crystal, system, theory, remark, result
reaction Ni(EtCp)* → Ni(cyclo[C(CHCH3)CHCHCHCH])* + H* on Al-terminated NiAl(100), -, optB88-vdW//rev-vdW-DF2, this method puts whole depositions too far uphill, "reaction energy E_rxn, non-interacting separate adsorbates -0.33 eV"
reaction CoCp(CO)2* → Co(cyclo[CCHCHCHCH])(CO)2* + H* on Co/Si-terminated CoSi2(110), -, RPBE//rev-vdW-DF2, this method puts whole depositions too far uphill, "reaction energy E_rxn, non-interacting separate adsorbates -0.35 eV"
amorphous GeS2, "reaction S-S + H2O → S-OH + H-S of one molecule with one S-S bond, at one 2.06 Å bond picked for a low transition state, with the attacked S bonded to 1 S and 1 Ge, and the leaving S to 1 S and 1 Ge at an angle of 106° to the bond", r2SCAN on r2SCAN+rVV10 geometries, the same calculation in r2SCAN+rVV10 missed its lab check on reaction energies; a learned potential made the glass, "energy change on reaction, starting from the free gas and the gas-free glass (negative when favoured) 0.96 eV"
reaction HCOOH* → HCO* + OH* on Mo(110) precovered with 1.1 PhMe per nm², lateral cell area: 1.75 nm², RPBE//rev-vdW-DF2, not checked against measurements, "reaction energy E_rxn, non-interacting separate adsorbates -1.37 eV"
uncovered (0001) face of alpha-phase Al2O3, "reaction SiCl3* → SiCl2* + Cl* (further dissociation; following Si2Cl6 → SiCl3* + SiCl3*; the grafted Si is bonded to one O of the surface; SiCl3 = trichlorosilyl), lateral cell area of 1.37 nm²", rev-vdW-DF2//r2SCAN+rVV10, not checked against measurements; the initial surface has a lower form, ΔE_rxn -1.68 eV
reaction Hf(N(CH3)2)(NH3)(Cp)* → Hf(N(CH3)2)(Cp)* + NH3* on Hf/N-terminated HfN(100), -, r2SCAN+rVV10//rev-vdW-DF2, this method puts whole depositions too far uphill, "reaction energy E_rxn, non-interacting separate adsorbates -0.88 eV"
"amorphous H12Si108 (a-Si:H, 10 at.% H)", "reaction Si-H + HCl → Si-Cl + H2 of one molecule with one Si-H bond, at one typical 1.49 Å bond, attacked Si bonded to 2 H and 2 Si, leaving H bonded to 1 Si", r2SCAN+rVV10, this method missed its lab check on reaction energies; a learned potential made the glass; some cells of the glass have a lower form, "reaction energy ΔE (from the isolated molecule and bare glass, byproduct released as gas, negative if favorable) -0.19 eV"
splitting of adsorbed MoF4 into adsorbed MoF3 and one fluorine adatom on Si-terminated Mo3Si(110) with silicon predeposited at an areal density of 17.7 atoms/nm², lateral cell area: 1.35 nm², r2SCAN+rVV10//rev-vdW-DF2, this method puts whole depositions too far uphill; the surface itself rearranges; an adsorbed state may be short-lived; the search may have missed a lower arrangement of the layer, "reaction energy E_rxn, non-interacting separate adsorbates -1.52 eV"